r2SCAN with HSE06 band edges gives a Ru$_3$Zr gate electrode on a-SiO$_2$ (remark: a learned potential made the glass; doubtful) a Φ$_{Bp}$ of 5.133 eV. r2SCAN with hybrid band edges gives amorphous Dy0.7Ga0.3O1.5 on 4H-SiC (remark: a learned potential made the glass; 4f levels left out) a valence band offset (VBO, barrier for holes) of 2.407 eV. r2SCAN with HSE06 band edges predicts that a crystalline AlNb gate electrode on a-ZrO$_2$ (remark: a learned potential made the glass; doubtful) has a Φ$_{Bp}$ of 4.003 eV. r2SCAN with HSE06 band edges gives a largely disordered NiPb gate electrode on a-Al$_2$O$_3$, with 7 interfacial O atoms per nm² (remark: a learned potential made the glass; doubtful) a Φ$_{Bp}$ of 3.21 eV. r2SCAN with HSE06 band edges predicts that a largely disordered AuTi gate electrode on a-HfO$_2$, with 4.5 interfacial O atoms per nm² (remark: a learned potential made the glass; doubtful) has a Φ$_{Bp}$ of 3.881 eV. r2SCAN with HSE06 band edges gives MoSi3 on amorphous HfO2 (remark: a learned potential made the glass; doubtful) a Φ$_{Bp}$ of 4.039 eV. r2SCAN with HSE06 band edges gives La3Hf on amorphous SiO2 (remark: a learned potential made the glass; doubtful) a Φ$_{Bp}$ of 6.059 eV. r2SCAN with HSE06 band edges predicts that a crystalline Nb$_3$MoN$_4$ gate electrode on a-HfSiO$_4$, with 7 interfacial O atoms per nm² (remark: a learned potential made the glass; doubtful) has a Φ$_{Bp}$ of 2.49 eV. r2SCAN with hybrid band edges gives 4H-SiC covered by a-Zr$_{0.6}$Si$_{0.4}$O$_2$ (remark: a learned potential made the glass) a valence band offset (VBO, barrier for holes) of 2.568 eV. r2SCAN with HSE06 band edges gives crystalline TaTiC2 on amorphous HfO2 (remark: a learned potential made the glass; doubtful) a Φ$_{Bp}$ of 3.936 eV. r2SCAN with HSE06 band edges gives crystalline WZrC2 on amorphous Al2O3 (remark: a learned potential made the glass; doubtful) a Φ$_{Bp}$ of 4.312 eV. r2SCAN with HSE06 band edges predicts that a crystalline Nb$_3$ScN$_4$ gate electrode on a-ZrO$_2$, with 2 interfacial O atoms per nm² (remark: a learned potential made the glass; doubtful) has a Φ$_{Bp}$ of 3.616 eV. r2SCAN with HSE06 band edges predicts that a crystalline WN gate electrode on a-Al$_2$O$_3$, with 2 interfacial O atoms per nm² (remark: a learned potential made the glass; doubtful) has a Φ$_{Bp}$ of 3.74 eV. Measurements on Ni on ZrO2 (cubic) find a Schottky barrier for holes of 3.76 eV (single crystal, (001) face, yttria-stabilised, about 0.5 monolayer Al at interface, XPS). r2SCAN with HSE06 band edges predicts that a Ni gate electrode on a-ZrO$_2$ (remark: a learned potential made the glass; doubtful) has a Φ$_{Bp}$ of 3.609 eV. r2SCAN+rVV10 with HSE06 band edges predicts that a bcc Ta (110)/tetragonal PbClF (001) stack (remark: this method failed a lab check: a barrier's change between two metals on one substrate) has a Φ$_{Bp}$ of 3.75 eV. r2SCAN with hybrid band edges predicts that 4H-SiC covered by a-Al$_{0.5}$La$_{0.5}$O$_{1.29}$N$_{0.14}$ (remark: a learned potential made the glass) has a valence band offset (VBO, barrier for holes) of 1.393 eV.